First-principles data

formula & symmetry & system & method & remark & result \\
\hline
amorphous InGaZnO4 with a low mass density of 4.75 g cm⁻³ & - & H atom (of a hydroxyl; nearest O at 0.982 and 1.92 Å; its O has Zn at 2.02 Å (which has 4 O), In at 2.09 Å (5 O)) at interstitial H (charge -1; as a hydroxyl; nearest metals Zn at 2.4 Å, In at 2.6 Å, In at 2.6 Å, In at 2.9 Å and Zn at 3.2 Å) & LAK on r2SCAN geometries & such values missed their lab check, which had only other elements; a learned potential made the glass; it may ionize in a larger cell; metals trap two of the electrons, and in HSE06 such forms are almost never as stable as charge +1 & C_Q(²H) 0.241 MHz; quadrupole asymmetry parameter η 0.04 \\
zinc blende GaN with Ca on 12.5% of the cation sites and Si on 12.5% of the cation sites & - & stress-free, one quasi-random Ga36Ca6Si6N48 cell & r2SCAN+rVV10 & not checked against measurements & a-axis lattice parameter 4.534 Å \\
polar orthorhombic (Pca21) Hf0.5Zr0.5O2 with Si on 9.38% of the cation sites & - & stress-free, one quasi-random Zr15Hf14Si3O64 cell, single domain, axis 1 the long one and 3 along the polarization as counted from fluorite & PBEsol & not checked against measurements; uncertain, as one strain is very soft & piezoelectric tensor component d31 -11.5 pm/V; piezoelectric tensor component d32 -1.6 pm/V; piezoelectric tensor component d15 -22.5 pm/V; piezoelectric tensor component d24 19.7 pm/V \\
zincblende Si0.5Ge0.5 & - & (H_i + B_Ge) complex, an ordered alloy, charge -1, spin 1/2, about C3v symmetry, nucleus: B with 1 H at 1.32 Å and 3 Si at 2.05 Å, part of the defect, 3.06 Å from the atom with the most spin & DD-PBE0 on HSE06 geometries & this charge is never the stable one; probably depends on the cell's size & ¹¹B isotropic HFCC 60.0 MHz; A_dip(¹¹B) (A∥ = A_iso + 2A_dip) 6.49 MHz; ¹¹B nuclear quadrupole coupling eQV_zz/h 1.05 MHz; local spin population from Voronoi analysis 0.090 electrons \\
Pca2_1 HfO2:Zr (75% of cation sites) with the dopants placed in successive adjacent cation planes perpendicular to the polar phase's c axis & - & relaxed lattice, Zr24Hf8O64 simulation cell & HSE06 & - & theoretical E_g (counting any defect levels) 5.61 eV \\
CH3NH2(a) → CH3NH(a) + H(a) on the Si-terminated (10-12) face of NbSi2 & - & - & harmonic transition-state theory on optB88-vdW//rev-vdW-DF2 & the same calculation in rev-vdW-DF2 missed its lab check on barriers & log10 of the reverse rate constant in s⁻¹ at 300 °C, per site at unit coverages -1.9; log₁₀ of the surface reaction probability per collision from the gas phase at 300 °C -2.2 \\
(111) face of TiN with a complete NH adlayer in the bulk-continuation nitrogen sites & - & reaction N-H* + MoO2Cl2 → N-MoO2Cl* + HCl, 0.93 nm² supercell & optB88-vdW//r2SCAN+rVV10 & not checked against measurements & reaction energy from the separated reactants to the adsorbed products -1.21 eV; energy of the separated products relative to the separated reactants -0.95 eV; ΔE_des (gaseous product) 0.26 eV \\
Ta5GeB2 & I4/mcm & r2SCAN structure & r2SCAN & - & (ρ₀λ)_a, constant mean free path 18.2 ×10⁻¹⁶ Ω m²; ρ₀λ product along c (constant mean free path approximation) 21.6 ×10⁻¹⁶ Ω m²; constant-mean-free-path ρλ (harmonic mean over the three principal axes) 19.2 ×10⁻¹⁶ Ω m² \\
intact Si–Si bond close to the SiO2/Si(001) interface & - & 0.2 Å into the amorphous SiO2 from interface 2, total charge 0, reaction: Si-Si + HCl → Si-Cl + H-Si & r2SCAN+rVV10 + transition-state theory with a kT/h prefactor & one path at one site in one model; an end point may not be fully relaxed; more than one step, with one saddle converged; not checked against measurements & log10 k_f (k_f in s⁻¹, ZPE-corrected) at 125 °C -19.0; log10 k_f (k_f in s⁻¹, ZPE-corrected) at 400 °C -5.7 \\
diamond cubic Si & Fd-3m & interstitial N next to interstitial N, in its lowest form at each charge & HSE06 & - & defect relaxation volume for q = 0 13.5 Å³; lower bound over defect orientations of the formation energy change per unit tensile biaxial strain in the (001) plane, defect charge 0 -204 meV/%; largest (most positive or least negative) strain derivative of the formation energy among defect orientations, (001) biaxial tension, q = 0 97 meV/%; strain derivative of the defect formation energy for uniaxial stress along [110] (tensile strain positive), charge state 0, minimum over defect orientations -156 meV/%; dE_f/dε for uniaxial stress ∥ [110] (ε > 0 in tension, q = 0, max. over orientations) 83 meV/% \\
exchange reaction CrO2Cl2(g) + Si2H6(g) → CrH(O)2Cl(g) + SiH3SiH2Cl(g) & - & - & ωB97X-D3(BJ) & - & length of the new silicon–chlorine bond in the second reaction product 2.06 Å; Si–Cl Mayer bond order in the second product (new bond) 1.11; Hirshfeld atomic charge of silicon at the reaction centre in the second product 0.25 e \\
zinc-blende ZnSe & F-43m & interstitial F & DD-RSH-CAM & a lower state may be missing; this method missed its lab check & most positive stable charge 1 e; lowest stable defect charge state -1 e \\
CHC surface species on an WSi2(112) slab (tetragonal, Si-terminated) & - & - & rev-vdW-DF2 & this method missed its lab check & formation energy relative to CH4(g) and H2(g) 2.43 eV \\
hydrogenated amorphous silicon carbon nitride (SiCN:H) with 39 at.% H (model composition Si36N22C28H54) & - & reaction Si-C + NH3 → Si-NH2 + H-C of one molecule with one Si-C bond, mean value for 3 representative bonds & PBE0-D3(BJ) on r2SCAN+rVV10 geometries & barely checked against measurements; the glass is a bond-switching model; probably about 0.2 eV too low, to judge by coupled cluster on molecules & TS energy (relative to the isolated molecule and bare glass) 2.91 eV; energy barrier relative to the most stable pre-reaction complex at the bond 3.13 eV \\
Ruddlesden-Popper phase Ba2ZrO4 & - & -2% biaxially strained (001) film, I4/mmm structure, axes as in the high-symmetry RP parent cell, a ≤ b & PBEsol on r2SCAN+rVV10 geometries & this method missed its lab check & electronic dielectric constant along a 4.56; relative permittivity at optical frequencies for E ∥ b 4.56; ε_∞ (E ∥ c) 4.61 \\
gaseous RuI4 & - & name: ruthenium tetraiodide & CCSD(T)//ωB97X-D3(BJ) & not checked against measurements; a ground state's spin is unsure & AEA 3.68 eV \\